compound, space group, case, method, remark, result
clean (10-10) surface of AlN, -, "O atom (in ClMoO2; bonded to Mo, and to Al of the surface) of reacted MoO2Cl2 (split into ClMoO2 (on Al and N) and Cl (on Al)), 1.08 nm⁻² coverage", r2SCAN ΔSCF on r2SCAN+rVV10 geometries, "its lab check passed, but had no case like this; other products may be lower", "O 1s core-level binding energy (CLBE, from the surface's pre-adsorption vacuum level, aligned to one measured peak) 535.20 eV"
α-cristobalite SiO2(101) with a surface OCH3 density of 4.9 nm⁻², -, "band of the symmetric C-H stretch of CH3 bonded to O (8 modes per cell), 1.6 nm² supercell", rev-vdW-DF2, not checked against measurements, IR intensity per cell from the dynamic dipole normal to the surface 120 km/mol
zinc-blende ZnSe, #216, selenium-site antimony (Sb_Se), DD-RSH-CAM, a charge may not be stable; this method missed its lab check on levels, "zero-phonon line for electron capture in charge state 0 1.75 eV; relaxation energy E_rel (electron capture, initial charge 0) 0.47 eV; mean energy of the phonons coupled to electron capture by a center of charge 0 24 meV; lower bound on the HR factor for electron capture at charge 0 19.5; classical nonradiative multiphonon (NMP) barrier for electron capture in charge state 0 0.88 eV; emission maximum assuming radiative electron capture by a center of charge 0 1.28 eV"
α-Al2O3, #167, "pair made of oxygen-site carbon and interstitial hydrogen (C_O–H_i), charge state +1", DFT-r2SCAN, -, average net Bader charge of 2 oxygen atoms at a distance of 2.7 Å from the defect centre -1.67 e; Bader effective charge of an individual O atom at a distance of 2.8 Å from the defect center -1.68 e; Bader effective charge of an individual Al atom at a distance of 2.8 Å from the defect center 2.51 e; Bader effective charge of an individual Al atom at a distance of 2.9 Å from the defect center 2.51 e; Bader effective charge of an individual O atom at a distance of 3.0 Å from the defect center -1.66 e; average net Bader charge of 2 oxygen atoms at a distance of 4.2 Å from the defect centre -1.67 e
bare Ir(111), -, "reaction Hf(NMe2)4 → Hf(NMe2)3* + NMe2* (dissociative adsorption), 1.02 nm² cell", rev-vdW-DF2//r2SCAN+rVV10, r2SCAN+rVV10 missed its lab check on barriers; a higher saddle may lie on the way; crowded by its periodic images; the saddle covers only a later part of the step, "surface reaction barrier from the adsorbed reactant, E_act 0.74 eV; TS energy vs. separated reactants -2.63 eV; barrier for the reverse reaction 0.18 eV"
bare W(110) surface, -, "reaction [C5H7O2]* + MoO2Cl2 → Cl* + [C5H7O2]MoO2Cl* at a full inhibitor layer of acetylacetone (enol) (bound by Hacac → C5H7O2* + ½ H2; 2.7 per nm²), 1.48 nm² supercell, gas pressure 10 Pa", transition-state theory on rev-vdW-DF2//r2SCAN+rVV10, not checked against measurements; an unconfirmed saddle; the top may be a constrained point on the way into the layer; with estimated vibrations, base-10 logarithm of the unimolecular rate constant from the adsorbed state in s⁻¹ at 400 °C 3.9
acid hydrolysis of the In–N bond in the InN cluster model In(OH)2(H2O)-NHIn(OH)2(H2O) by aqueous H3O⁺, -, "3 additional explicit water molecules, 1 M etchant, hydrolysis", ωB97M-V/SMD//B3LYP-D4, "this method missed its lab check; includes the metal's uptake of water; the metal may hold too few waters; forms with a further bridge, which can be much lower, were left out", electronic energy of the pre-reaction complex with respect to the separated reactants -156.0 kJ/mol; electronic energy of the transition state relative to the separated reactants (In-N breaks and 2 H transfers) -78.9 kJ/mol; E_el(product complex) − E_el(separated reactants) -149.1 kJ/mol
amorphous InGaZnO4 of low density (5.24 g/cm³), -, "Zn atom (bonded to 4 O; 2.49 Å from the defect) at interstitial H (charge -1; as a hydroxyl; nearest metals Zn at 2.5 Å, Ga at 2.7 Å, In at 2.9 Å, Ga at 3.3 Å and Ga at 3.6 Å)", DFT-r2SCAN, "not checked against measurements; a learned potential made the glass; metals trap two of the electrons, and in HSE06 such forms are almost never as stable as charge +1; includes a lasting rearrangement of the glass; without the cell's charged background, about 0.2 eV higher per unit of positive charge; with the core hole its sign may differ", Zn 1s XPS binding energy shift (initial-state approximation) referenced to the mean of all Zn sites in the defect-free film -0.34 eV; initial-state zinc 1s core-electron binding energy minus that of the same atom without the defect -0.09 eV